Simulation summary

single hydrogen atom at an oxygen vacancy site in a-InGaZnO$_4$ by HSE06 (relaxed in HSE06) (remark: a learned potential made the glass; not checked against measurements; in r2SCAN it would probably ionise first at some sites) → σ of the lowest single-hop energy barrier over sites, metal-bound H → hydroxyl, charge +1 0.27 eV, standard deviation of the minimum single-jump activation energy across sites (H hopping among metals, charge +1) 0.64 eV
interstitial H in amorphous In-Zn oxide (In:Zn = 1:5) by HSE06 (relaxed in HSE06) (remark: a learned potential made the glass; not checked against measurements; in r2SCAN it would probably ionise first at some sites; a larger cell would probably lower r2SCAN's barrier at some sites) → standard deviation of the minimum single-jump activation energy across sites (H hopping among metals, charge -1) 0.39 eV
interstitial H in amorphous In-Ga oxide (In:Ga = 1:5) by DFT-HSE06 (remark: a learned potential made the glass; not checked against measurements; in r2SCAN it would probably ionise first at some sites) → standard deviation of the minimum single-jump activation energy across sites (H hopping among metals, charge -1) 0.31 eV
V_O containing one H in amorphous In_2Ga_3Zn_1O_x by DFT-r2SCAN (remark: a learned potential made the glass; not checked against measurements; in r2SCAN it would probably ionise first at some sites) → σ of the lowest single-hop energy barrier over sites, metal-bound H → hydroxyl, charge +1 0.32 eV, standard deviation of the minimum single-jump activation energy across sites (H hopping among metals, charge +1) 0.60 eV
oxygen vacancy in amorphous Ga–Zn–O (Ga:Zn = 1:5) by HISS (remark: a learned potential made the glass; not checked against measurements) → std. dev. over sites of the lowest single-hop barrier for the vacancy to move, charge +2 0.46 eV
an O vacancy in amorphous Ga2O3 by DFT-r2SCAN (remark: a learned potential made the glass; not checked against measurements) → std. dev. over sites of the lowest single-hop barrier for the vacancy to move, charge +2 0.31 eV
two H sitting in one O vacancy of amorphous In-Ga-Zn oxide having In:Ga:Zn = 1:3:6 by HSE06 (relaxed in HSE06) (remark: a learned potential made the glass; not checked against measurements; a larger cell would probably lower r2SCAN's barrier at some sites) → H$_2$ formation barrier standard deviation over sites (lowest single hop from two metal-bound H, defect charge 0) 0.48 eV
hydrogen interstitial defect in amorphous In-Ga-Zn oxide of metal composition In:Ga:Zn = 4:2:3 by HISS (remark: a learned potential made the glass; not checked against measurements; only 10 of 24 sites gave a value; a larger cell would probably lower r2SCAN's barrier at most sites) → σ of the lowest single-hop energy barrier over sites, metal-bound H → hydroxyl, charge -1 0.53 eV
an O vacancy holding two H in amorphous In-Ga oxide (In:Ga = 3:1) by DD-PBE0 (remark: a learned potential made the glass; not checked against measurements; in r2SCAN it would probably ionise first at some sites) → standard deviation of the minimum single-jump activation energy across sites (H hopping among metals, charge 0) 0.26 eV
two H sitting in one O vacancy of amorphous In-Ga-Zn oxide having In:Ga:Zn = 3:2:1 by DFT-HSE06 (remark: a learned potential made the glass; not checked against measurements; in r2SCAN it would probably ionise first at some sites; a larger cell would probably lower r2SCAN's barrier at some sites) → H$_2$ formation barrier standard deviation over sites (lowest single hop from two metal-bound H, defect charge 0) 0.22 eV
interstitial H in amorphous In-Ga-Zn oxide (In:Ga:Zn = 1:2:1) by DFT-r2SCAN (remark: a learned potential made the glass; not checked against measurements) → standard deviation across sites of the minimum activation energy for a single proton jump to another O, in the +1 charge state 0.29 eV
oxygen vacancy in amorphous Ga–Zn–O (Ga:Zn = 2:1) by DFT-r2SCAN (remark: a learned potential made the glass; not checked against measurements) → std. dev. over sites of the lowest single-hop barrier for the vacancy to move, charge +2 0.53 eV
hydrogen interstitial defect in a-Ga-Zn-O, Ga/Zn = 5/1 by DD-PBE0 (remark: a learned potential made the glass; not checked against measurements) → standard deviation across sites of the minimum activation energy for a single proton jump to another O, in the +1 charge state 0.24 eV, standard deviation of the minimum single-jump activation energy across sites (H hopping among metals, charge -1) 0.35 eV, σ of the lowest single-hop energy barrier over sites, metal-bound H → hydroxyl, charge -1 0.35 eV
interstitial H in amorphous In-Ga-Zn oxide (In:Ga:Zn = 5:1:3) by DD-PBE0 (remark: a learned potential made the glass; not checked against measurements; only 4 of 24 sites gave a value; in r2SCAN it would probably ionise first at some sites; a larger cell would probably lower r2SCAN's barrier at most sites) → σ of the lowest single-hop energy barrier over sites, metal-bound H → hydroxyl, charge -1 0.15 eV
V_O in a-In-Ga-Zn-O (In:Ga:Zn = 2:1:3) by DFT-r2SCAN (remark: a learned potential made the glass; not checked against measurements) → std. dev. over sites of the lowest single-hop barrier for the vacancy to move, charge +2 0.24 eV
hydrogen interstitial defect in amorphous In-Ga-Zn oxide of metal composition In:Ga:Zn = 1:1:2 by HSE06 (relaxed in HSE06) (remark: a learned potential made the glass; not checked against measurements) → standard deviation across sites of the minimum activation energy for a single proton jump to another O, in the +1 charge state 0.24 eV
hydrogen interstitial defect in amorphous In-Ga-Zn oxide of metal composition In:Ga:Zn = 3:1:1 by DD-PBE0 (remark: a learned potential made the glass; not checked against measurements) → standard deviation across sites of the minimum activation energy for a single proton jump to another O, in the +1 charge state 0.23 eV
V_O filled by two H in amorphous In-Ga-O, In:Ga = 1:1 by DFT-HSE06 (remark: a learned potential made the glass; not checked against measurements; a larger cell would probably lower r2SCAN's barrier at some sites) → H$_2$ formation barrier standard deviation over sites (lowest single hop from two metal-bound H, defect charge 0) 0.15 eV
two H sitting in one O vacancy of amorphous In-Ga-Zn oxide having In:Ga:Zn = 3:1:2 by HSE06 (relaxed in HSE06) (remark: a learned potential made the glass; not checked against measurements; in r2SCAN it would probably ionise first at some sites) → standard deviation of the minimum single-jump activation energy across sites (H hopping among metals, charge 0) 0.28 eV
hydrogen interstitial defect in a-In-Zn-O, In/Zn = 2/1 by DD-PBE0 (remark: a learned potential made the glass; not checked against measurements; only 9 of 32 sites gave a value; in r2SCAN it would probably ionise first at most sites; a larger cell would probably lower r2SCAN's barrier at most sites) → σ of the lowest single-hop energy barrier over sites, metal-bound H → hydroxyl, charge -1 0.38 eV
hydrogen interstitial defect in amorphous In-Ga-Zn oxide of metal composition In:Ga:Zn = 2:1:1 by HISS (remark: a learned potential made the glass; not checked against measurements; in r2SCAN it would probably ionise first at some sites) → standard deviation of the minimum single-jump activation energy across sites (H hopping among metals, charge -1) 0.33 eV
oxygen vacancy in amorphous In–Zn–O (In:Zn = 1:1) by DD-PBE0 (remark: a learned potential made the glass; not checked against measurements; only 8 of 28 sites gave a value; in r2SCAN it would probably ionise first at most sites; a larger cell would probably lower r2SCAN's barrier at most sites) → std. dev. over sites of the lowest single-hop barrier for the vacancy to move, charge 0 0.46 eV
V_O filled by two H in amorphous In-Zn-O, In:Zn = 5:1 by DFT-r2SCAN (remark: a learned potential made the glass; not checked against measurements) → standard deviation of the minimum single-jump activation energy across sites (H hopping among metals, charge 0) 0.23 eV